Simulation summary

crystal; method; remark; reaction enthalpy at 298 K [kJ/mol]
gas-phase conversion of SiHCl2OH to SiHCl(OH)2 via protonolysis by H2O with release of HCl; PW6B95-D3(BJ)//ωB97X-D3(BJ); -; -13.7
gas-phase conversion of Ru(OH)Cl3 to Ru(OH)2Cl2 via protonolysis by H2O with release of HCl; r2SCAN-D4//ωB97X-D3(BJ); the same calculation in ωB97M-V missed its lab check on transition metals' reaction enthalpies; 14.2